Simulation summary

* Ag2Cl6InLi (R3): r²SCAN mean Bader basin volume V_Bader of Li 3.9 Å³, mean Bader basin volume V_Bader of Ag 20.9 Å³, mean Bader basin volume V_Bader of In 13.6 Å³, mean Bader basin volume V_Bader of Cl 28.0 Å³
* AgInTi (Cmcm): r²SCAN mean Bader effective charge QB of Ti 1.00 e, mean Bader effective charge QB of Ag -0.59 e, mean Bader effective charge QB of In -0.40 e